First-principles data

Compound, Symmetry, Theory, Heat of formation [eV/atom]
V2Ni2Ga2Ge7, Imm2, HSE, -0.06